[r2SCAN] RbNiBr3 (space group P63/mmc), neutral Ni vacancy, 30-atom cell, from the pure elements (remark: not the ground state): E_form = 3.0 eV
[HSE06] CoAl6Si2 (space group P31m), neutral Al vacancy (12-fold site), 27-atom cell, from the pure elements (remark: doubtful: it includes the strain energy of another functional's geometry): E_form = 1.8 eV
[HSE06] TiNbW4N6 (space group Pmm2), neutral Ti vacancy, 48-atom cell, from the pure elements (remark: doubtful: it includes the strain energy of another functional's geometry): E_form = 1.8 eV
[rVV10] trigonal ordered Sn0.75Ge0.25S0.25Se1.75 (space group P3m1), V_Se^{0} defect (site 3 of 7), 48-atom cell, from the pure elements (remark: doubtful): E_form = 0.1 eV
[rev-vdW-DF2] Hg3Se2Te (space group Pmm2), neutral Se vacancy (site 1 of 3), 24-atom cell, from the pure elements (remark: doubtful: it includes the strain energy of another functional's geometry): E_form = 1.4 eV
[HSE06] BaGaGeH (space group P3m1), neutral Ga vacancy, 36-atom cell, from the pure elements (remark: doubtful: it includes the strain energy of another functional's geometry): E_form = 3.3 eV
[MACE-MPA-0 (machine-learned potential)] tetragonal CaRh2GaGe (space group I4mm), V_Ca^{0} defect, 25-atom cell, from the pure elements: E_form = 3.2 eV
[PET-MAD-S 1.6 (machine-learned potential)] hexagonal Zr5Pb3Se (space group P6_3/mcm), Zr_Pb^{0} defect, 36-atom cell, from the pure elements: E_form = 1.6 eV
[PBEsol] trigonal In4Al2As5Sb (space group P3m1), Sb_i^{0} defect, 36-atom cell, from the pure elements (remark: doubtful: the cell, or its vacuum, may be too small for this result): E_form = 2.1 eV
[r2SCAN] tetragonal Ti2ZnGa (space group P4/mmm), V_Zn^{0} defect, 32-atom cell, from the pure elements: E_form = 2.0 eV
[PET-OMat-S (machine-learned potential)] Zr2Ti2CrN5 (space group R3m), neutral Ti vacancy (site 1 of 2), 40-atom cell, from the pure elements: E_form = 3.4 eV
[r2SCAN+rVV10] rhombohedral ordered MoSSe0.5Te0.5 (space group R3m), Mo_S^{0} defect (site 2 of 2), 24-atom cell, from the pure elements: E_form = 5.4 eV